IrRh (#59)
functional: hybrid DFT (HSE06)
calculated band gap: 0.00 eV

CoCrAs<sub>2</sub>(100) surface (#31), film 3.5 angstroms in thickness
functional: hybrid DFT (HSE06)
remark: doubtful: it includes the strain energy of another functional's geometry
surface energy γ: 0.83 J/m^2

MgCu2SiS4 (Pmn21), Re substituting for Si, 1 in 4
functional: DFT (r2SCAN)
total spin magnetic moment of the cell: 1 μB
largest on-site spin moment: 0.493 μB

YZn2Ge2 (Cmcm), (001) surface, 4.0 Å film
functional: hybrid DFT (HSE06)
calculated band gap: 0.00 eV

VSnS<sub>4</sub>(001) surface (#14), film 9.3 angstroms in thickness
functional: hybrid DFT (HSE06)
total magnetic moment per atom: 0.21 μB/atom

Ga<sub>2</sub>VPO<sub>8</sub> (#81)
functional: HSE06+BSE
E<sub>b</sub> (lowest direct exciton): 2.757 eV
E<sub>opt</sub> (first bright exciton): 3.212 eV
n<sub>BSE</sub>(589 nm): 1.688

Sc<sub>3</sub>SbSe<sub>2</sub>(010) surface (#15), film 11.7 angstroms in thickness
functional: hybrid DFT (HSE06)
remark: doubtful: it includes the strain energy of another functional's geometry
surface energy γ: 0.85 J/m^2

Zr<sub>6</sub>MoRh(100) surface (#139), film 11.6 angstroms in thickness
functional: r²SCAN+D3(BJ)-ATM
workfunction: 3.98 eV

LaHf2Ir2 (I4/mmm)
functional: DFT (r2SCAN)
DOS near E<sub>F</sub> (about ±0.2 eV): 0.837 states/eV per atom

Sc<sub>6</sub>RuCo(100) surface (#139), film 11.1 angstroms in thickness
functional: AM05
total magnetic moment per atom: 0.07 μB/atom

LuO<sub>2</sub> (#12), Ca-on-Lu substitution (Ca<sub>Lu</sub>), substituted fraction x = 1/8
functional: DFT-PBEsol
total spin magnetic moment of the cell: 0.939 μB
largest on-site spin moment: 0.088 μB

CuAsSe<sub>2</sub> (#62), neutral native Cu interstitial (Cu<sub>i</sub>), 32-atom cell, μ<sub>i</sub> = μ<sub>i</sub>(pure element)
functional: DFT (LDA)
remark: doubtful: it includes the strain energy of another functional's geometry
ΔE<sub>f</sub>: 0.49 eV